Simulation summary

1. LiNaAl2Se4 (space group I-42m), in the LiAgAl2Se4 lattice: PET-MAD-S 1.6 (machine-learned potential) C44 8.00 GPa, Poisson's ratio (Hill) 0.374, speed of sound (longitudinal, polycrystalline) 4.303 km/s, transverse sound velocity vt of the polycrystalline aggregate 1.932 km/s, Debye temperature from elastic constants 225.8 K
2. TiNbC (space group R3m): SevenNet-l3i5 (machine-learned potential) C44 55.36 GPa, Poisson's ratio (Hill) 0.304, speed of sound (longitudinal, polycrystalline) 5.907 km/s, transverse sound velocity vt of the polycrystalline aggregate 3.134 km/s, Debye temperature from elastic constants 434.6 K
3. Pt5Ni3 (space group R-3m): SevenNet-0 (machine-learned potential) C44 65.74 GPa, Poisson's ratio (Hill) 0.373, speed of sound (longitudinal, polycrystalline) 4.467 km/s, transverse sound velocity vt of the polycrystalline aggregate 2.008 km/s, Debye temperature from elastic constants 279.6 K
4. V2MoCrN4 (space group P-6m2): MACE-MPA-0 (machine-learned potential) C44 104.9 GPa, Poisson's ratio (Hill) 0.316, speed of sound (longitudinal, polycrystalline) 7.910 km/s, transverse sound velocity vt of the polycrystalline aggregate 4.102 km/s, Debye temperature from elastic constants 655.6 K
5. MoPt5Cu4 (space group P4/mmm): EAM (force field) C44 76.82 GPa, Poisson's ratio (Hill) 0.383, speed of sound (longitudinal, polycrystalline) 3.984 km/s, transverse sound velocity vt of the polycrystalline aggregate 1.737 km/s, Debye temperature from elastic constants 245.9 K
6. InGaSe2 (space group P42/m): DFT-PBEsol C44 -1.15 GPa, median photon energy hν for optical transitions 3.715 eV
7. FrCrTe2 (space group R-3m), in the FrCrSe2 lattice: hybrid DFT (HSE06) C44 51.56 GPa, largest local spin magnetic moment μ_spin 3.269 μ_B, Poisson's ratio (Hill) 0.316, speed of sound (longitudinal, polycrystalline) 3.959 km/s, transverse sound velocity vt of the polycrystalline aggregate 2.052 km/s, Debye temperature from elastic constants 227.7 K
8. NaScTe2 (space group P6_3/mmc): PET-OMAD-S (machine-learned potential) C44 11.40 GPa, Poisson's ratio (Hill) 0.293, speed of sound (longitudinal, polycrystalline) 3.481 km/s, transverse sound velocity vt of the polycrystalline aggregate 1.884 km/s, Debye temperature from elastic constants 205.1 K
9. Mn2Fe4SiGe (space group P4/mmm): SevenNet-0 (machine-learned potential) C44 117.1 GPa, Poisson's ratio (Hill) 0.360, speed of sound (longitudinal, polycrystalline) 6.115 km/s, transverse sound velocity vt of the polycrystalline aggregate 2.861 km/s, Debye temperature from elastic constants 427.8 K
10. YIrAl (space group P-62m): PET-OMat-S (machine-learned potential) C44 51.92 GPa, Poisson's ratio (Hill) 0.364, speed of sound (longitudinal, polycrystalline) 4.298 km/s, transverse sound velocity vt of the polycrystalline aggregate 1.990 km/s, Debye temperature from elastic constants 248.9 K
11. ZrOs2Sn (space group Fm-3m): optB86b-vdW C44 112.4 GPa, Poisson's ratio (Hill) 0.331, speed of sound (longitudinal, polycrystalline) 4.891 km/s, transverse sound velocity vt of the polycrystalline aggregate 2.458 km/s, Debye temperature from elastic constants 319.1 K
12. NbRu5Al4 (space group P4/mmm): PET-OMat-S (machine-learned potential) C44 100.8 GPa, Poisson's ratio (Hill) 0.286, speed of sound (longitudinal, polycrystalline) 6.339 km/s, transverse sound velocity vt of the polycrystalline aggregate 3.470 km/s, Debye temperature from elastic constants 476.4 K
13. InGa2 (space group I4/mmm): hybrid DFT (HSE06) (remark: doubtful: it relaxed to a cell whose proportions differ from the given one's by over 8%) C44 7.39 GPa
14. MnHg3Se4 (space group P-43m): DFT-PBEsol C44 19.98 GPa, largest local spin magnetic moment μ_spin 4.140 μ_B, magnetocrystalline anisotropy K per atom (K > 0 for an easy axis) 0.000 meV per atom, magneto-crystalline anisotropy energy (MAE) per volume (positive values favour an easy axis) 0.000 MJ/m³, Poisson's ratio (Hill) 0.382, speed of sound (longitudinal, polycrystalline) 3.112 km/s
15. Y3TaCo8 (space group R3m): SevenNet-l3i5 (machine-learned potential) C44 22.29 GPa, Poisson's ratio (Hill) 0.421, speed of sound (longitudinal, polycrystalline) 4.022 km/s, transverse sound velocity vt of the polycrystalline aggregate 1.489 km/s, Debye temperature from elastic constants 206.7 K
16. Lu4Co2NiZn (space group R-3m): SevenNet-l3i5 (machine-learned potential) C44 35.73 GPa, Poisson's ratio (Hill) 0.369, speed of sound (longitudinal, polycrystalline) 3.547 km/s, transverse sound velocity vt of the polycrystalline aggregate 1.614 km/s, Debye temperature from elastic constants 205.3 K
17. MgCoSn2O6 (space group R3): SevenNet-l3i5 (machine-learned potential) C44 46.02 GPa, Poisson's ratio (Hill) 0.323, speed of sound (longitudinal, polycrystalline) 5.994 km/s, transverse sound velocity vt of the polycrystalline aggregate 3.065 km/s, Debye temperature from elastic constants 449.9 K
18. ZnIn2Se4 (space group P-42m): PET-OMat-S (machine-learned potential) C44 26.22 GPa, Poisson's ratio (Hill) 0.274, speed of sound (longitudinal, polycrystalline) 3.378 km/s, transverse sound velocity vt of the polycrystalline aggregate 1.886 km/s, Debye temperature from elastic constants 205.0 K
19. Mo3GaC2 (space group P6_3/mmc): PET-OMat-S (machine-learned potential) C44 126.8 GPa, Poisson's ratio (Hill) 0.285, speed of sound (longitudinal, polycrystalline) 6.279 km/s, transverse sound velocity vt of the polycrystalline aggregate 3.445 km/s, Debye temperature from elastic constants 493.4 K
20. Zr5Zn2Al (space group I4/mmm): PET-MAD-S 1.6 (machine-learned potential) C44 57.59 GPa, Poisson's ratio (Hill) 0.295, speed of sound (longitudinal, polycrystalline) 4.534 km/s, transverse sound velocity vt of the polycrystalline aggregate 2.443 km/s, Debye temperature from elastic constants 300.8 K
21. Pd3Si (space group Pm-3m): DFT-PBEsol C44 94.33 GPa, Poisson's ratio (Hill) 0.341, speed of sound (longitudinal, polycrystalline) 5.451 km/s, transverse sound velocity vt of the polycrystalline aggregate 2.678 km/s, Debye temperature from elastic constants 372.3 K
22. PdRu8 (space group I4/mmm): GFN1-xTB (tight binding) C44 147.2 GPa, Poisson's ratio (Hill) 0.291, speed of sound (longitudinal, polycrystalline) 4.913 km/s, transverse sound velocity vt of the polycrystalline aggregate 2.668 km/s, Debye temperature from elastic constants 364.9 K
23. TaWN (space group P4/nmm): MACE-MPA-0 (machine-learned potential) C44 89.82 GPa, Poisson's ratio (Hill) 0.359, speed of sound (longitudinal, polycrystalline) 5.149 km/s, transverse sound velocity vt of the polycrystalline aggregate 2.415 km/s, Debye temperature from elastic constants 349.8 K
24. Sc6GaAl (space group P-6m2): MACE-MPA-0 (machine-learned potential) C44 52.00 GPa, Poisson's ratio (Hill) 0.193, speed of sound (longitudinal, polycrystalline) 5.791 km/s, transverse sound velocity vt of the polycrystalline aggregate 3.573 km/s, Debye temperature from elastic constants 422.9 K